{"compound": "AgCu2FrS2", "space_group": "C2/c, monoclinic", "system": "C2/c order", "method": "hybrid DFT (HSE06)", "remark": "doubtful: it includes the strain energy of another functional's geometry", "energy relative to the C2/m order with 67% unlike pairs [meV/atom]": 0.139}
{"compound": "Ag2Bi2CuFr3", "space_group": "P-1, triclinic", "system": "P-1 order with 33% unlike pairs", "method": "hybrid DFT (HSE06)", "remark": "doubtful: it includes the strain energy of another functional's geometry", "energy relative to the C2/m order with 67% unlike pairs [meV/atom]": -0.839}
{"compound": "Ge2HfO8Si", "space_group": "P-1, triclinic", "system": "P-1 order with 67% unlike pairs", "method": "DFT (PBEsol)", "energy relative to the C2/m order with 67% unlike pairs [meV/atom]": 19.32}
{"compound": "HfSbTe4", "space_group": "C2, monoclinic", "method": "DFT (LDA)", "remark": "doubtful: it includes the strain energy of another functional's geometry", "energy relative to the C2/m order with 67% unlike pairs [meV/atom]": 12.05}
{"compound": "RbAg2AuS2", "space_group": "C2/m", "system": "C2/m order with 33% unlike pairs", "method": "r2SCAN-L", "remark": "doubtful: it includes the strain energy of another functional's geometry", "energy relative to the C2/m order with 67% unlike pairs [meV/atom]": 7.436}